First-principles data

Q: What does r²SCAN give for the (20-21) surface of WC-type CrC in P-6m2 (no spin)?
A: The surface energy is 3.6 J/m^2.

Task: estimate the r²SCAN result for an ordered Ba0.25Sr0.75Ag(10-1) slab in Pm, #6.
Answer: surface energy 0.5 J/m^2

Q: What does r²SCAN give for a CoNiSi4(11-20) slab in R-3m, #166 (NM calculation)?
A: The surface energy is 1.7 J/m^2.

Q: What does r²SCAN give for the (312) surface of Ta4CoBe in I422 (no spin)?
A: The surface energy is 2.9 J/m^2.

Q: What does r²SCAN give for the (01-12) surface of HgSb2 in P-3m1 (remark: perhaps lowered by a distortion)?
A: The surface energy is 0.2 J/m^2.

Q: What does r²SCAN give for the (111) surface of bixbyite In2O3 in Ia-3?
A: The surface energy is 1.0 J/m^2.

Task: estimate the r²SCAN result for a Bi2S2Se(100) slab in Pnma, #62.
Answer: surface energy 0.1 J/m^2

Q: What does r²SCAN give for the (11-20) surface of AuGaTe in P-3m1 (remark: perhaps lowered by a distortion)?
A: The surface energy is 0.1 J/m^2.

Task: estimate the r²SCAN result for the (001) surface of AgIn(SeO4)2 in C2/m (remark: may be polar).
Answer: surface energy 0.9 J/m^2

Task: estimate the r²SCAN result for a Ga3NbZr4(310) slab in I4/mcm, #140.
Answer: surface energy 2.0 J/m^2

Task: estimate the r²SCAN result for the (021) surface of Pb16MgZn3Ti4Nb8O48 in Cm (remark: perhaps lowered by a distortion).
Answer: surface energy 1.0 J/m^2

Task: estimate the r²SCAN result for an AlScY(041) slab in Cmcm, #63.
Answer: surface energy 1.3 J/m^2

Task: estimate the r²SCAN result for an In4Rh2Zr5(210) slab in Pbam, #55.
Answer: surface energy 1.6 J/m^2

Q: What does r²SCAN give for a Ca16Ge15N32Ti(100) slab in I-4, #82 (remark: perhaps lowered by a distortion)?
A: The surface energy is 2.3 J/m^2.

Task: estimate the r²SCAN result for a Sc3Se2Te2(31-1) slab in C2/m, #12.
Answer: surface energy 0.4 J/m^2

Task: estimate the r²SCAN result for an AlN3Sc4(10-10) slab in P63/mmc, #194.
Answer: surface energy 1.4 J/m^2